DFT results

| Compound | Symmetry | Case | Functional | Remark | Longitudinal wave speed c<sub>L</sub> in a polycrystal [km/s] | v<sub>t</sub> (polycrystal) [km/s] | Debye temperature from elastic wave velocities [K] | expt. |
|---|---|---|---|---|---|---|---|---|
| cubic K<sub>2</sub>SnI<sub>6</sub> | - | - | PET-MAD-S 1.6 (machine-learned potential) | - | 2.096 | 1.077 | 102.9 | - |
| Ga3AlN3P | Imm2 | Cm order with 42% unlike pairs | MACE-MPA-0+D3(BJ) (machine-learned potential) | - | 6.263 | 3.445 | 485.1 | - |
| Ru<sub>2</sub>CoPt<sub>4</sub>Cu | P4/mmm, no. 123 | - | PBEsol | - | 5.042 | 2.656 | 369.4 | - |
| CsRbAgBi | Amm2, no. 38 | - | PBEsol | - | 1.986 | 1.002 | 97.43 | - |
| ScIr<sub>2</sub>Cd | Fm-3m, no. 225 | - | PET-MAD-S 1.6 (machine-learned potential) | - | 4.534 | 2.423 | 316.5 | - |
| GaAlBP3 | Cm | - | PBEsol | - | 7.678 | 4.501 | 577.5 | - |
| WPd<sub>3</sub> | Pm-3n, no. 223 | - | PET-OMat-S (machine-learned potential) | - | 4.633 | 2.059 | 277.9 | - |
| MnTe | P6<sub>3</sub>/mmc, no. 194 | - | PBEsol | not the ground state | 3.410 | 2.026 | 242.8 | MnTe (hexagonal, P63/mmc): longitudinal speed of sound = 3.32 km/s (306 K, in 40 kOe magnetic field), transverse speed of sound = 1.73 km/s (321 K, in 40 kOe magnetic field), Debye temperature = 160 K |
| vacancy-ordered double perovskite Rb<sub>2</sub>SnCl<sub>6</sub> | - | lattice fixed to that of Cs<sub>2</sub>SnCl<sub>6</sub> | PET-OMat-S (machine-learned potential) | - | 1.792 | 1.112 | 112.0 | - |
| LiLuNiSi | F-43m, no. 216 | lattice fixed to that of LiScNiSi | MACE-MPA-0 (machine-learned potential) | - | 5.894 | 3.347 | 466.6 | - |
| Fe<sub>8</sub>Co<sub>4</sub>SiGe<sub>3</sub> | P-43m, no. 215 | - | SevenNet-l3i5 (machine-learned potential) | - | 5.143 | 2.094 | 312.4 | - |
| V2GaS4 | Fd-3m | - | MACE-MPA-0 (machine-learned potential) | not the ground state | 5.720 | 2.966 | 375.5 | - |